According to rev-vdW-DF2//r2SCAN+rVV10, the reaction Ta(NtBu)(NMe2)3 → C10H26N4Ta* + H* (by C-H scission; Ta(NtBu)(NMe2)3 = (tert-butylimido)tris(dimethylamido)tantalum) at a full inhibitor layer of aniline (bound by aniline → C6H6N* + ½ H2; 5.4 per nm²), less one molecule per cell, on clean (111) facet of Cu (1.48 nm² cell) (remark: not checked against measurements; a product has no bond to the surface, and might desorb) has an energy change of reaction from isolated reactants to adsorbed products of 0.38 eV.

According to rev-vdW-DF2//r2SCAN+rVV10, the reaction Ru(acac)3 → C15H20O6Ru* + H* (by C-H scission; Ru(acac)3 = tris(acetylacetonato)ruthenium) at a full inhibitor layer of butanethiol (bound by BuSH → C4H9S* + ½ H2; 5.7 per nm²), less one molecule per cell, on clean (0001) facet of Ru (1.57 nm² cell) (remark: not checked against measurements; a product has no bond to the surface, and might desorb) has an energy change of reaction from isolated reactants to adsorbed products of 0.01 eV.

According to r2SCAN+rVV10, the reaction C4H7O* → C3H7* + CO* at a full inhibitor layer of butanal (bound by butanal → C4H7O* + ½ H2; 5.4 per nm²) on clean (111) facet of Pt (1.67 nm² cell) (remark: this method missed its lab check on layers' densities and losses; other bonds change too; the products may lie far above their lowest places; the reference surface relaxed to a lower form) has a heat of reaction at the DFT energy level (ΔE), to adsorbed products of -0.08 eV.

According to r2SCAN+rVV10, the reaction O-H* + Hf(NMe2)4 → O-Hf(NMe2)3* + HNMe2 (Hf(NMe2)4 = tetrakis(dimethylamido)hafnium) at a full inhibitor layer of imidazole (bound by imidazole + OH* → C3H3N2* + H2O; 3.3 per nm²), less one molecule per cell, on a-HfO₂ (6.7 OH/nm²) (1.19 nm² cell) (remark: not checked against measurements; one patch of a glass that a learned potential made) has an energy change of reaction from isolated reactants to adsorbed products of -1.73 eV and an energy of the separated products relative to the separated reactants of -1.11 eV.

At the optB88-vdW//r2SCAN+rVV10 level, the reaction [C2H6N]* + WCl5 → Cl* + [C2H6N]WCl4* at a full inhibitor layer of bis(dimethylamino)dimethylsilane (bound by SiMe2(NMe2)2 → SiC4H12N* + C2H6N*; 1.1 per nm²) on bare TiN(100) surface (1.78 nm² cell) (remark: not checked against measurements; other bonds change too) shows an energy of the separated products relative to the separated reactants of -1.32 eV.

According to optB88-vdW//r2SCAN+rVV10, the reaction F* + Hf(NEtMe)4 → NEtMe* + HfF(NEtMe)3 (Hf(NEtMe)4 = tetrakis(ethylmethylamido)hafnium) on F-terminated amorphous Al₂O₃ (7.2 F nm⁻²) (2.22 nm² cell) (remark: not checked against measurements; one patch of a glass that a learned potential made; the slab has a lower form) has an energy change of reaction from isolated reactants to adsorbed products of -1.58 eV, an energy of the separated products relative to the separated reactants of -0.34 eV and a product desorption energy of 1.24 eV.

At the optB88-vdW//r2SCAN+rVV10 level, the reaction Ta(NMe2)5 → Ta(NMe2)4* + NMe2* (Ta(NMe2)5 = pentakis(dimethylamido)tantalum) at a full inhibitor layer of aniline (bound by aniline → C6H6N* + ½ H2; 2.7 per nm²) on clean (110) facet of W (1.48 nm² cell) (remark: not checked against measurements; a product has no bond to the surface, and might desorb) shows an energy change of reaction from isolated reactants to adsorbed products of 0.22 eV.

At the r2SCAN+rVV10 level, the reaction Ru(PhEt)(Et-chd) → Ru(PhEt)* + Et-chd (Ru(PhEt)(Et-chd) = (1-ethyl-1,4-cyclohexadiene)(ethylbenzene)ruthenium) on amorphous Si2N2O with 1.7 NH2, 3.4 OH and 3.4 NH per nm² (1.18 nm² cell) (remark: not checked against measurements; its edge-sharing tetrahedra may be unusually reactive; one patch of a glass that a learned potential made; the slab has a lower form) shows an energy of the separated products relative to the separated reactants of 1.78 eV.

At the r2SCAN+rVV10 level, the reaction O-H* + RuO4 → O-RuO3(OH)* on a-InGaZnO₄ (6.9 OH/nm²) (1.16 nm² cell) (remark: not checked against measurements; one patch of a glass that a learned potential made; the slab has a lower form) shows an energy change of reaction from isolated reactants to adsorbed products of -0.14 eV.

At the rev-vdW-DF2//r2SCAN+rVV10 level, the reaction AlH3(NMe3) → AlH3* + NMe3 (AlH3(NMe3) = trihydrido(trimethylamine)aluminium) on a-SiO₂ (4.1 OH/nm²) (1.45 nm² cell) (remark: not checked against measurements; one patch of a glass that a learned potential made; the slab has a lower form) shows an energy change of reaction from isolated reactants to adsorbed products of -0.28 eV, an energy of the separated products relative to the separated reactants of 0.24 eV and a product desorption energy of 0.52 eV.

At the ωB97M-V//r2SCAN+rVV10 level, the reaction O-H* + HfCl4 → O-HfCl3* + HCl at a full inhibitor layer of (dimethylamino)trimethylsilane (bound by SiMe3(NMe2) + H* → SiC3H9* + C2H7N; 2.8 per nm²) on (0001) facet of wurtzite-type ZnO bearing 5.6 bridging hydroxyl (OH) groups per square nanometer (1.44 nm² cell) (remark: not checked against measurements; a surface atom is drawn up, over an unknown barrier; other bonds change too; the polar slab has an unscreened field) shows an energy of the separated products relative to the separated reactants of -1.04 eV.

According to HSE06-D3(BJ)//r2SCAN+rVV10, the reaction Ru(C6H6)(chd·H)* + H2 → Ru(chd·H)(H2)* + C6H6 (with the co-reactant's H-H bond parted) on Si(100)-(2×1), with one H on each dimer atom, carrying the product of Si-H* + Ru(C6H6)(chd) → Si-Ru(C6H6)(chd·H)* (1.18 nm² cell) (remark: not checked against measurements) has an energy of the separated products relative to the separated reactants of -0.22 eV.